Computed values

[DD-PBE0] GaAl₃BP₅ [R3m], +2% equibiaxial strain in (0001), other strain components zero: calculated VBM–CBM gap = 1.45 eV
[PET-OMat-S (machine-learned potential)] Sc₂NiZnSi₂ [Pmm2]: arithmetic mean of the Voigt and Reuss shear moduli = 70.81 GPa, Young's modulus E in the Hill approximation = 173.4 GPa, VRH Poisson's ratio = 0.224, longitudinal acoustic velocity (polycrystalline average) = 6.512 km/s, isotropic aggregate VS = 3.882 km/s, Debye temperature derived from elastic moduli = 508.6 K